Calculated properties

## CdO [Fm-3m], +1.5% uniaxial strain along [001]
r²SCAN results
density ρ: 8.045 g cm⁻³
average distance from each atom to its closest neighbor: 2.351 Å
minimum distance from Cd to its nearest neighbors: 2.351 Å
maximum first-shell Cd–neighbour separation r_max: 2.398 Å
average Poisson strain: -0.466 %
measured: unstrained CdO (rock-salt, Fm-3m): density 8.15 g/cm³

## monoclinic WHfSe4 [P2/m]
r²SCAN+rVV10 results
density ρ: 8.353 g cm⁻³
average distance from each atom to its closest neighbor: 2.580 Å
a-axis lattice constant: 6.128 Å
cell length b: 3.529 Å
lattice constant c: 6.234 Å
angle β between the conventional lattice vectors a and c: 90.22 degrees

## rhombohedral CuCePO [R-3m]
PBEsol results
density ρ: 6.682 g cm⁻³
average distance from each atom to its closest neighbor: 2.330 Å
a-axis lattice constant: 3.843 Å
lattice constant c: 29.22 Å
average distance from the Cu site to its 4 nearest neighbors: 2.329 Å

## tetragonal FeMnNi2 [P4/mmm]
PBEsol results
density ρ: 8.865 g cm⁻³
average distance from each atom to its closest neighbor: 2.457 Å